{"compound": "initially clean bixbyite Y₂O₃(111) after adsorption of 9.3 HF/nm²", "system": "A = 1.94 nm² per surface cell", "method": "r2SCAN+rVV10", "remark": "a rebuilt layer, which a real surface needn't reach; from a provisional projection", "average ICOHP of the intact O–Y back bonds before surface modification (lifted surface O bonded to 2 added H) [eV]": -4.44, "mean ICOHP per surviving O–Y back bond on the modified surface (lifted surface O bonded to 2 of the added H atoms) [eV]": -2.51}